gas-phase dissociative electron attachment e⁻ + SnCl4(NCMe) → SnCl4⁻ + MeCN, NCMe: acetonitrile | B2GP-PLYP-D3(BJ)//ωB97X-D3(BJ) (remark: not checked against measurements) | thermodynamic threshold energy at 0 K: -2.14 eV
gas-phase dissociative ionization e⁻ + SiF3(acac) → SiF3 + acac⁺ (rearranged) + 2 e⁻, acac: acetylacetonato | ωB97M-V//ωB97X-D3(BJ) (remark: not checked against measurements) | thermodynamic threshold energy at 0 K: 13.12 eV
gas-phase dissociative ionization e⁻ + TaCl3(OiPr) → TaCl2(OiPr) + Cl⁺ + 2 e⁻ | PBE0-D3(BJ)//ωB97X-D3(BJ) (remark: not checked against measurements) | thermodynamic threshold energy at 0 K: 17.34 eV
process HCOCl(g) + e⁻ → HCO(g) + Cl⁺(g) + 2e⁻ | CCSD(T)//ωB97X-D3(BJ) (remark: not checked against measurements) | thermodynamic threshold energy at 0 K: 16.38 eV
gas-phase dissociative ionization e⁻ + ScCl2(OiPr) → ScCl(OiPr) + Cl⁺ + 2 e⁻ | PBE0-D3(BJ)//ωB97X-D3(BJ) (remark: not checked against measurements) | thermodynamic threshold energy at 0 K: 18.17 eV
the gas-phase dissociative ionization e⁻ + Nb(NtBu)(NEt2)2 → Nb(NtBu)(NEt2) + NEt2⁺ (rearranged) + 2 e⁻ | r²SCAN-D4//ωB97X-D3(BJ) (remark: not checked against measurements; a ground state's spin is unsure) | thermodynamic threshold energy at 0 K: 8.96 eV
gas-phase dissociative ionization e⁻ + Si(OH)(OEt)3 → Si(OH)(OEt)2⁺ + OEt + 2 e⁻ | r²SCAN-D4//ωB97X-D3(BJ) (remark: not checked against measurements; a structure keeps a stray imaginary mode) | thermodynamic threshold energy at 0 K: 11.11 eV
the gas-phase dissociative ionization e⁻ + RhCp(CNMe) → RhCp + CNMe⁺ + 2 e⁻, CNMe: methyl isocyanide | r²SCAN-D4//ωB97X-D3(BJ) (remark: not checked against measurements; a ground state's spin is unsure) | thermodynamic threshold energy at 0 K: 13.34 eV
dissociative ionization of gas-phase SnF2Br by electron impact to give SnFBr⁺ + F + 2e⁻ | CCSD(T)//ωB97X-D3(BJ) (remark: not checked against measurements) | thermodynamic threshold energy at 0 K: 12.98 eV
gas-phase dissociative electron attachment e⁻ + HfMe(NMe2) → Hf(NMe2) + CH3⁻ | PBE0-D3(BJ)//ωB97X-D3(BJ) (remark: not checked against measurements; the spin-orbit correction may lower a closed shell slightly too much) | thermodynamic threshold energy at 0 K: 3.04 eV
gas-phase dissociative ionization e⁻ + MoCl5(NMe3) → MoCl5 + NMe3⁺ + 2 e⁻ | r²SCAN-D4//ωB97X-D3(BJ) (remark: not checked against measurements) | thermodynamic threshold energy at 0 K: 8.30 eV
gas-phase dissociative electron attachment e⁻ + SnMe3(dmp) → SnMe2(dmp) + CH3⁻, dmp: 3-dimethylaminopropyl | r²SCAN-D4//ωB97X-D3(BJ) (remark: not checked against measurements) | thermodynamic threshold energy at 0 K: 2.73 eV
process Al(CF3)Cl(g) + e⁻ → Al(CF3)(g) + Cl⁺(g) + 2e⁻ | ωB97M-V//ωB97X-D3(BJ) (remark: not checked against measurements) | thermodynamic threshold energy at 0 K: 16.26 eV
gas-phase reaction e + Se(CF3) → CF3⁺ + Se + 2e | r²SCAN-D4//ωB97X-D3(BJ) (remark: not checked against measurements) | thermodynamic threshold energy at 0 K: 11.70 eV
gas-phase dissociative electron attachment e⁻ + HfCp2Cl2 → HfCp2Cl⁻ + Cl | r²SCAN-D4//ωB97X-D3(BJ) (remark: not checked against measurements) | thermodynamic threshold energy at 0 K: 4.16 eV
gas-phase dissociative electron attachment e⁻ + CoMe(CO) → CoMe⁻ + CO | PBE0-D3(BJ)//ωB97X-D3(BJ) (remark: not checked against measurements; a ground state's spin is unsure) | thermodynamic threshold energy at 0 K: 0.92 eV
gas-phase dissociative ionization e⁻ + Ga(NEt2) → Ga⁺ + NEt2 + 2 e⁻ | r²SCAN-D4//ωB97X-D3(BJ) (remark: not checked against measurements) | thermodynamic threshold energy at 0 K: 9.13 eV
polar dissociation of an isolated InI3 molecule to InI2⁺ and I⁻ by electron impact | ωB97M-V//ωB97X-D3(BJ) (remark: not checked against measurements) | thermodynamic threshold energy at 0 K: 6.96 eV
gas-phase dissociative ionization e⁻ + ZnCl2(PMe3) → ZnCl(PMe3)⁺ + Cl + 2 e⁻ | PBE0-D3(BJ)//ωB97X-D3(BJ) (remark: not checked against measurements) | thermodynamic threshold energy at 0 K: 9.90 eV
the gas-phase dissociative ionization e⁻ + SiBr(OMe)2 → Si(OMe)2 + Br⁺ + 2 e⁻ | B2GP-PLYP-D3(BJ)//ωB97X-D3(BJ) (remark: not checked against measurements) | thermodynamic threshold energy at 0 K: 13.73 eV
gas-phase NCO⁺ formation via e⁻ + Al(NCO)3 → Al(NCO)2 + NCO⁺ + 2e⁻ | CCSD(T)//ωB97X-D3(BJ) (remark: not checked against measurements) | thermodynamic threshold energy at 0 K: 17.03 eV
the gas-phase ion-pair formation e⁻ + AlMe(NH2) → AlMe⁺ + NH2⁻ + e⁻ | r²SCAN-D4//ωB97X-D3(BJ) (remark: not checked against measurements) | thermodynamic threshold energy at 0 K: 10.17 eV
gas-phase dissociative ionization e⁻ + Ga(OMe)2 → Ga(OMe) + OCH3⁺ (rearranged) + 2 e⁻ | B2GP-PLYP-D3(BJ)//ωB97X-D3(BJ) (remark: not checked against measurements) | thermodynamic threshold energy at 0 K: 8.74 eV
gas-phase dissociative ionization e⁻ + AlCl(NMe3) → AlCl + NMe3⁺ + 2 e⁻ | B2GP-PLYP-D3(BJ)//ωB97X-D3(BJ) (remark: not checked against measurements) | thermodynamic threshold energy at 0 K: 8.34 eV
gas-phase dissociative ionization e⁻ + MoOCl(OtBu) → MoCl(OtBu) + O⁺ + 2 e⁻ | B2GP-PLYP-D3(BJ)//ωB97X-D3(BJ) (remark: not checked against measurements) | thermodynamic threshold energy at 0 K: 20.61 eV
dissociative attachment process e + MnO2 → O⁻ + MnO in the gas phase | r²SCAN-D4//ωB97X-D3(BJ) (remark: not checked against measurements) | thermodynamic threshold energy at 0 K: 3.19 eV
gas-phase dissociative electron attachment e⁻ + SiMe2(OiPr) → SiMe(OiPr)⁻ + CH3 | CCSD(T)//ωB97X-D3(BJ) (remark: not checked against measurements) | thermodynamic threshold energy at 0 K: 2.04 eV
the gas-phase dissociative ionization e⁻ + Ti(OMe)4 → Ti(OMe)3 + OCH3⁺ (rearranged) + 2 e⁻ | PBE0-D3(BJ)//ωB97X-D3(BJ) (remark: not checked against measurements) | thermodynamic threshold energy at 0 K: 11.17 eV
gas-phase ion-pair formation e⁻ + nPrNH2 → C2H5⁻ + CH2NH2⁺ + e⁻, parent molecule: propylamine | B2GP-PLYP-D3(BJ)//ωB97X-D3(BJ) (remark: not checked against measurements) | thermodynamic threshold energy at 0 K: 9.90 eV
the gas-phase ion-pair formation e⁻ + RuI(CO) → RuI⁻ + CO⁺ + e⁻ | B2GP-PLYP-D3(BJ)//ωB97X-D3(BJ) (remark: not checked against measurements; a ground state's spin is unsure) | thermodynamic threshold energy at 0 K: 14.42 eV
the gas-phase dissociative electron attachment e⁻ + S(OH)(OiPr) → S(OH) + OiPr⁻ | B2GP-PLYP-D3(BJ)//ωB97X-D3(BJ) (remark: not checked against measurements) | thermodynamic threshold energy at 0 K: 1.00 eV
gas-phase dissociative ionization e⁻ + TaCl5(thf) → TaCl4(thf) + Cl⁺ + 2 e⁻, thf: tetrahydrofuran | PBE0-D3(BJ)//ωB97X-D3(BJ) (remark: not checked against measurements) | thermodynamic threshold energy at 0 K: 16.67 eV